DFT results

Cs2KLa3TeSe5 (Cm) was studied in r²SCAN, where its harmonic average of the effective mass of holes over crystal directions equals 0.711 m0, its highest Gamma-point phonon wavenumber of the calculated cell equals 161.3 cm⁻¹ and its E_mix (ref. Cs2KLa3Te6 and Cs2KLa3Se6, both C2/m) equals 5.142 meV per atom. Within PBEsol, NiHgF6 (R-3) (remark: doubtful: two programs disagree under PBEsol) is found to have a harmonic average of the effective mass of holes over crystal directions of 4.095 m0. CaSiTeO6 (P-6c2) (+1.5% uniaxial strain along [0001]) was studied in PBEsol, where its strain energy per atom equals 1.214 meV per atom and its uniaxial stress σ (positive in tension) equals 2.155 GPa. Bi2VO5 (Cmc2_1) was studied in HSE06, where its largest local spin magnetic moment μ_spin equals 1.019 μ_B.